Calculated properties

| Compound | Case | Theory | Remark | Result |
|---|---|---|---|---|
| Cl-modified α-Al2O3(0001) (O → 2 Cl, 2.9 nm⁻², from the bare surface) | recoil ejection of AlCl from the surface, kick along the outward normal to the group fragment of 1 Al and 1 Cl as a whole with ligands that it shared with its neighbours, which has 3 Al-O and 1 Cl-Al bonds to the surface and whose Al lies 2.31 Å below the highest atom, 1.37 nm² cell at 0 K, one trajectory after a recoil of 22.56 eV | r2SCAN molecular dynamics | - | gain in potential energy (at 6.5 fs) 1.98 eV; gain in potential energy (at 13.23 fs) 5.37 eV; gain in potential energy (at 20.39 fs) 8.44 eV; gain in potential energy (at 29.53 fs) 11.37 eV; gain in potential energy (at 39.61 fs) 12.95 eV; gain in potential energy (at 50.59 fs) 13.80 eV |
| the gas-phase dissociative electron attachment e⁻ + Sc(iPr)Cl2 → Sc(iPr)Cl⁻ (rearranged) + Cl | - | CCSD(T)//ωB97X-D3(BJ) | not checked against measurements; spin-contaminated | thermochemical threshold energy at 0 K 4.40 eV |
| La at the Σ3 (112)[1-10] symmetric tilt grain boundary in bcc Mo | one solute atom per 0.73 nm² | RPBE | only its sign in r2SCAN was checked against measurements | Rice-Wang change in the work of separation per solute atom (negative if embrittling) (solute left where the cleavage finds it) -4.05 eV |
| V_O near the orthorhombic Hf0.5Zr0.5O2(100)/amorphous Al2O3 interface | distance to interface 2 = 0.1 Å, in a-Al2O3, nearest neighbors 2 × Al, 1 × Hf, 1 × Zr | HSE06 | one site in one model | net spin moment (charge state +1) 1 μB; shortest distance across the vacancy, Al-Hf (charge state +1) 3.05 Å; largest Hirshfeld spin of one atom, on Zr (charge state +1) 0.24 μB |
| non-crystalline Ga-Zn oxide of metal composition Ga:Zn = 1:5 | Zn atom (bonded to 4 O; 2.93 Å from the defect) at interstitial H (charge -1; as a hydroxyl; nearest metals Zn at 2.3 Å, Zn at 2.4 Å, Zn at 2.5 Å, Ga at 2.5 Å and Zn at 2.7 Å) | HSE06 on r2SCAN geometries | such values missed their lab check; a learned potential made the glass; metals trap two of the electrons, and in HSE06 such forms are almost never as stable as charge +1; includes a lasting rearrangement of the glass | quadrupole coupling C_Q of ⁶⁷Zn 21.8 MHz |
| an O vacancy with added 2 H near the interface of amorphous HfO2 on monolayer WS2 | 1.1 Å into the amorphous HfO2 from interface 1 | HSE06+D3(BJ) | one site in one model; not checked against measurements | binding energy (positive if bound) relative to 2 free H atoms (charge +1 before and after) 4.39 eV |
| α-cristobalite SiO2(101) with 4.9 single silanols per nm² | band of the bend of OH bonded to Si (2 modes per cell) at the reacting site before the step Y-O-H* + HfCl4 → Y-O-HfCl3* + HCl (earlier: YCp3 binds at O-H and loses Cp as CpH, then H2O replaces the grafted group's Cp with OH, releasing CpH (twice)), 1.6 nm² cell | r2SCAN+rVV10 | one OH had gained or lost an atom beforehand, which the equation doesn't show; noisy force constants | share of the named motion in the band 63 % |
| the product complex of the gas-phase abstraction Rh(MeCp)(chd) + O → Rh(cyclo[C(CH2)CHCHCHCH])(chd) + OH | triplet; chd: 1,3-cyclohexadiene | ωB97M-V//ωB97X-D3(BJ) | not checked against measurements | enthalpy at 298 K relative to the separated reactants -194.2 kJ/mol |